First-principles data

formula & symmetry & theory & formation energy [eV per atom] \\
\hline
AuInTe2 (gold indium telluride) & P1 & r2SCAN+SOC & -0.3 \\